According to PBE, lanthanum hexaboride (LaB6) (space group No. 221) (remark: doubtful) has a N(E) within ~0.4 eV of E_F of 0.121 states/eV per atom. At the r2SCAN level, a neutral vacant Hf site (Va_Hf) in Hf2GaSb3 (hafnium gallium antimonide) (space group No. 115) (24-atom simulation cell) shows a N(E) within ~0.4 eV of E_F of 0.400 states/eV per atom. According to PBEsol, Ti substituting for V in LiVF3 (space group R3c) (25% Ti) has a unit cell dimension a of 5.160 Å, a c-axis lattice parameter of 14.10 Å, an avg. dopant–NN distance (6 neighbors) of 2.091 Å and a volume change per atom of 1.243 %. According to LDA, the (110) face of clausthalite (lead selenide) (10.7 Å thick film) has a specific surface energy of 0.58 J m⁻². According to LDA, InGaAl2As2Sb2 (space group Pm) has a volume per atom of 26.5 Å3/atom. According to HSEsol, Zn substituting for Bi in a sheet of Bi2Te3 (12.5% Zn) (remark: doubtful) has a net spin magnetization integrated over the cell of 0.500 μ_B and a maximum site-projected spin moment of 0.040 μ_B. At the PBEsol level, a film with its surfaces parallel to the (100) planes of Au5Ag intermetallic (~14 Å slab cut parallel to {111} of the cubic parent structure, with Zn occupying the outermost Au sites) shows a calculated bandgap of 0.00 eV. At the PBEsol level, the neutral Pd self-interstitial (Pd_i) in ZrTiPd2Si4 (zirconium titanium palladium silicide) (space group No. 6) (32-atom simulation cell) (remark: doubtful: the cell, or its vacuum, may be too small for this result) shows a N(E) within ~0.4 eV of E_F of 0.478 states/eV per atom.